Calculated properties

compound & case & theory & remark & result \\
\hline
monoclinic zirconium(IV) oxide & rhenium on the zirconium site, spin-polarized, total moment 3 μB at charge state 0 and 2 μB at charge state -1 & DFT (r2SCAN) & the host also self-traps holes; such values missed their lab check & 0 K emission peak width (FWHM) for capture of a VBM hole by the -1 charge state 0.50 eV \\
monoclinic gallium sesquioxide & interstitial carbon atom, spin-polarized, total moment 0 μB at charge state +2 and 1 μB at charge state +1 & DD-r²SCAN & one charge is never the lowest (negative U); the host also self-traps holes; such values missed their lab check & 0 K emission peak width (FWHM) for capture of a VBM hole by the +1 charge state 0.65 eV \\